monoclinic Li4Ba3Bi4 (C2/m), germanium atom occupying a bismuth lattice site (6-fold site), 1 of 12 replaced / HSE / density of states within about 0.4 eV of the Fermi level: 0.212 states/eV per atom
trigonal Ti2TaC2N (P-3m1) / r²SCAN / lattice constant a: 3.081 Å / lattice constant c: 7.525 Å / density: 8.448 g/cm³ / mean distance to the nearest neighbour: 2.162 Å / shortest distance between two atoms: 2.148 Å
trigonal NaTi2Cl6 (P-31m), neutral oxygen at an interstitial site, 27-atom supercell, referenced to the pure elements / r²SCAN (remark: doubtful) / defect formation energy: -2.8 eV
rhombohedral Au5Sn (R32), rhenium atom occupying a gold lattice site (next to 10 Au and 2 Sn), 1 of 20 replaced / MS1 / density of states within about 0.4 eV of the Fermi level: 0.397 states/eV per atom
tetragonal HfFe4Ge2 (P4_2/mnm), (100) face, d_slab = 6.9 Å / HSE (remark: doubtful: it includes the strain energy of another functional's geometry) / surface energy: 1.5 J/m²
BaNiPtP3 (P21/c) / WC (remark: doubtful: it includes the strain energy of another functional's geometry) / energy of formation: -0.8 eV per atom
tetragonal Zr5Ti3Co2Ag6 (I4mm) / r2SCAN+rVV10 / density of states within about 0.4 eV of the Fermi level: 0.898 states/eV per atom / spin polarisation near the Fermi level: 19.43 % / largest spin moment on one atom: 1.431 μB
orthorhombic Au2Al (Pnma), (100) face, d_slab = 10.2 Å / HSE (remark: doubtful: it includes the strain energy of another functional's geometry) / surface energy: 1.2 J/m²
rhombohedral CdSnSeTe (R3m), atomically thin sheet, 3-layer / rev-vdW-DF2 / density of states within about 0.2 eV of the Fermi level: 0.145 states/eV per atom
tetragonal TaNbRh6 (P4/mmm) / DFT-LDA / density of states within about 0.4 eV of the Fermi level: 0.633 states/eV per atom
monoclinic B5N2PAs2 (Cm), neutral nitrogen vacancy (site 1 of 2), periodic cell with 30 atoms / MN15-L / net spin moment of the cell: 1 μB / largest spin moment on one atom: 0.284 μB
AsP (C2/m), sheet, 1 layer / vdW-DF / electron affinity: 3.8 eV
monoclinic Mg2AlGa3Ge2N8 (Cm) / PET-OMAD-S (machine-learned potential) / volume: 12 Å³ per atom
tetragonal La2Co3NiSi4 (P-4m2), neutral cobalt vacancy (site 1 of 3), periodic cell with 30 atoms / r²SCAN (remark: doubtful) / mean outward shift of the defect site's first shell of neighbours: -0.055 Å / largest shift of a host atom: 0.080 Å
orthorhombic HfTa2Co4Ge2Si2 (Immm) / GGA-PBEsol / volume: 13 Å³ per atom
cubic NaLuRuH6 (F-43m), neutral sodium vacancy, periodic cell with 36 atoms / GGA-PBEsol / calculated widest gap near the Fermi level: 2.407 eV / calculated gap between filled and empty levels: 0.000 eV
tetragonal Ir3Ge (I4/mcm), (101) face, d_slab = 6.6 Å / TM (remark: doubtful: it includes the strain energy of another functional's geometry) / surface energy: 2.5 J/m²
monoclinic Cd4HgS4Se (Cm) / HSE / calculated widest gap near the Fermi level: 1.342 eV / calculated gap between filled and empty levels: 1.342 eV
tetragonal Ti8CN3 (P-4m2), oxygen atom occupying a nitrogen lattice site (site 1 of 2), 1 of 6 replaced / r²SCAN / density of states within about 0.4 eV of the Fermi level: 0.480 states/eV per atom
SrPtNiGa2 (Cmme) / r²SCAN / density of states within about 0.4 eV of the Fermi level: 0.510 states/eV per atom
α-arsenic telluride (C2/m), tungsten atom occupying an arsenic lattice site (6-fold site), 1 of 12 replaced / rVV10 / substitution energy: 1.4 eV
tetragonal YPtZnAl2 (I4mm), (100) face, d_slab = 12.2 Å / r2SCAN+SOC / work function: 4.3 eV
B2PSb (R3m), (11-20) surface, 8.6 Å film / vdW-DF-cx / electron affinity: 4.7 eV
monoclinic Pt5Cu (C2/m), (110) face, d_slab = 8.0 Å / GGA-PBEsol / density of states within about 0.2 eV of the Fermi level: 1.453 states/eV per atom
monoclinic InAlTe3 (Cc), (010) face, d_slab = 6.4 Å / TASK / electron affinity: 3.9 eV
trigonal NiAgCu4 (P-3m1), (10-10) face, d_slab = 9.0 Å / vdW-DF-C09 / work function: 4.7 eV
Au2BrI (Cmme) / HSE06+D3(BJ) / calculated widest gap near the Fermi level: 2.532 eV / calculated gap between filled and empty levels: 2.532 eV
rhombohedral Sc3CF3 (R-3), atomically thin sheet, 2-layer / r2SCAN+D3(BJ)-ATM / calculated band gap: 0.0 eV
orthorhombic BaCaZnSe3 (Cmcm), neutral calcium vacancy, periodic cell with 36 atoms / r²SCAN / mean outward shift of the defect site's first shell of neighbours: 0.032 Å / largest shift of a host atom: 0.128 Å
monoclinic Ga7Al3 (C2/m) / r²SCAN / lattice constant a: 15.25 Å / lattice constant b: 3.946 Å / lattice constant c: 5.859 Å / density: 5.555 g/cm³ / mean distance to the nearest neighbour: 2.801 Å / β of the conventional cell: 105.2 °
anti-CdCl2-type cesium oxide (R-3m), (11-20) face, d_slab = 8.3 Å / GGA-PBEsol / surface energy: 0.2 J/m²
Ca8Rh (Fm-3m) / PET-OMat-S (machine-learned potential) / bulk modulus: 18 GPa